Computed values

Within vdW-DF3-opt2, Se substituting for N in Ta3Zn2N [P4132] (1 in 4) is found to have a substitution energy E_sub of 4.71 eV.
A Zr-on-Ti substitution in perovskite AlCTi₃ (1 of 24 replaced) was studied in PBEsol, where its substitution energy E_sub equals 0.43 eV.
A S-on-Te substitution in Sc₇Te [Cmcm] (1 of 4 replaced) was studied in SG4 (remark: doubtful: it includes the strain energy of another functional's geometry), where its substitution energy E_sub equals -0.78 eV.
C substituting for P in Hg2GeSiP4 [I-4] (1 in 20) was studied in HSE06, where its substitution energy E_sub equals 3.07 eV.
Within r2SCAN, a Mo-on-Nb substitution (next to 2 As and 4 P) in AsNbPTa [P1] (1 of 12 replaced) (remark: doubtful: it includes the strain energy of another functional's geometry) is found to have a substitution energy E_sub of 1.03 eV.
Within PBEsol, a Ti-on-vanadium substitution in N₄Nb₂TaV [P-6m2] (1 of 4 replaced) is found to have a substitution energy E_sub of -0.89 eV.
Within r2SCAN+SOC, a Pd-on-Ir substitution in InIr₂Sc₄ [R-3m] (1 of 8 replaced) (remark: doubtful: it includes the strain energy of another functional's geometry) is found to have a substitution energy E_sub of 0.48 eV.
A Sn-on-Ga substitution (4-fold site) in Ba₆Ga₅N [R-3c] (1 of 10 replaced) was studied in PET-MAD-S 1.6 (machine-learned potential), where its substitution energy E_sub equals -0.23 eV.